Computed values

We ran TM on a Sb substitutional on P (Sb_P) in tetragonal Y2VPO8 (I-4m2) (1 of 4 replaced) (remark: doubtful: it includes the strain energy of another functional's geometry) and found that its substitution energy is 4.65 eV.
When a vanadium substitutional on Y in cubic YB6 (Pm-3m) (1 of 8 replaced) is calculated with PBEsol, the substitution energy is 4.06 eV.
When an As substitutional on P (AsP) in orthorhombic KPO2F2 (Pnma) (1 of 4 replaced) is calculated with SevenNet-0 (machine-learned potential), the substitution energy is 3.88 eV.
When a Mn substitutional on Cu (MnCu) in tetragonal CuIn3As2Te2 (P-4m2) (1 of 4 replaced) is calculated with HSE06 (remark: doubtful), the substitution energy is 0.07 eV.
We ran PBEsol on As substituting for Ge (site 2 of 6) in PbSi5Ge6 (P3m1) (1 in 18) and found that its substitution energy is -0.02 eV.
When a Ge substitutional on N (GeN) (site 2 of 2) in alpha-Mg3N2 (1 of 16 replaced) is calculated with HSE06, the substitution energy is 5.27 eV.
When Pt substituting for Au (10-fold site) in Au2Cu2Sn (I4mm) (1 in 10) is calculated with LDA (remark: doubtful: it includes the strain energy of another functional's geometry), the substitution energy is -0.29 eV.
We ran HSE06 on Ag substituting for In in LaPtPdIn (R3m) (1 in 8) (remark: doubtful: it includes the strain energy of another functional's geometry) and found that its substitution energy is 1.04 eV.
When a Cl substitutional on F (ClF) (next to 1 Sn) in rhombohedral Rb2PbSnF6 (R3) (1 of 24 replaced) is calculated with PBEsol, the substitution energy is 1.75 eV.
We ran r²SCAN on a Zn substitutional on Al (ZnAl) (site 1 of 3) in monoclinic GaAl3N2As2 (Pm) (1 of 12 replaced) and found that its substitution energy is 1.06 eV.
We ran HSE06 on a Cl substitutional on O (ClO) (next to 2 Bi and 1 In) in orthorhombic InBiO4 (Cmmm) (1 of 16 replaced) and found that its substitution energy is 1.30 eV.
We ran HSE06 on a P substitutional on N (PN) (site 4 of 6) in trigonal ScGa2Al3N6 (P3m1) (1 of 18 replaced) and found that its substitution energy is 2.67 eV.
When a Sn substitutional on Ga (SnGa) (site 4 of 4) in triclinic ordered GaAs0.5Sb0.5 (P1) (1 of 16 replaced) is calculated with HSE06 (remark: doubtful), the substitution energy is 1.40 eV.
When an In substitutional on Na (InNa) (site 1 of 2) in MgZn2-type Na2Ba (1 of 24 replaced) is calculated with HSE06, the substitution energy is -0.59 eV.
We ran r²SCAN on a Br substitutional on S (BrS) (site 2 of 4) in triclinic MnSb2S4 (P-1) (1 of 16 replaced) (remark: not the ground state; doubtful: it includes the strain energy of another functional's geometry) and found that its substitution energy is 0.65 eV.
We ran PBEsol on a Ni substitutional on Si (NiSi) (3-fold site) in monoclinic LaPtSi2 (C2/c) (1 of 16 replaced) and found that its substitution energy is 0.90 eV.